Calculated properties

When Sr2OTe [P4/nmm] (at 8 GPa) is calculated with DFT-LDA, the cell volume per atom is 22.7 Å³/atom.

When AlMgAg2Sc4 [R-3m] (uniaxially strained by +1.5% along [11-20]) is calculated with DFT (PBEsol), the cell volume per atom is 20.2 Å³/atom.

When Sn5S6Te4 [P3m1] (+1.6% biaxial strain in the (0001) plane) is calculated with rev-vdW-DF2, the cell volume per atom is 26.5 Å³/atom.

When Zn2Au2LaMg [C2/m] is calculated with HISS, the cell volume per atom is 20.7 Å³/atom.